Calculated properties

Al9Zn2La3 in Immm
functional: r²SCAN
elastic constant (C11): 147 GPa
elastic constant (C12): 49.0 GPa
elastic constant (C13): 35.2 GPa
elastic constant (C22): 121 GPa
elastic constant (C23): 51.4 GPa
elastic constant (C33): 128 GPa